formula	space group	case	functional	result	measured
Sc<sub>2</sub>MoMn intermetallic	P4mm	-	PET-OMat-S (machine-learned potential)	volume 18.2 Å³ per atom	-
TaMo5	P-3m1	-	PET-MAD-S 1.6 (machine-learned potential)	formation energy -0.08 eV per atom	-
beta-tungsten	-	(110) facet, 15.1 Å thick film	HSE	work function 4.73 eV	W (Im-3m): work function = 5.24 eV (single crystal, (110) face, 300 K, photoemission)
O3 Se5 Si1 Sn3	C2	-	LDA	calculated band gap 0.00 eV	-
ordered HfSSe<sub>0.5</sub>Te<sub>0.5</sub>	P1	N<sub>S</sub> (site 2 of 4), 1 in every 8 substituted	r2SCAN+D3(BJ)	lattice constant a 3.669 Å; lattice constant b 6.419 Å; lattice constant c 12.92 Å; mean distance from the doped site to its 3 nearest neighbours 2.067 Å; change in volume per atom -4.079 %	-
MnAl	Pm-3m	In substituting for Mn, 1 in 16	GGA-PBEsol	density of states within about 0.4 eV of the Fermi level 0.933 states/eV per atom; spin polarisation near the Fermi level -67.70 %; largest spin moment on one atom 2.534 μB	-
CaAuGa	-	(100) film, about 8 Å thick (on the ordered crystal's own axes), with Ba for the outermost Ca	GGA-PBEsol	density of states within about 0.2 eV of the Fermi level 0.608 states/eV per atom	-
In7GaP6Sb2	Cm	neutral In vacancy (site 2 of 5), 32-atom cell	GGA-PBEsol	calculated gap between filled and empty levels 0.000 eV	-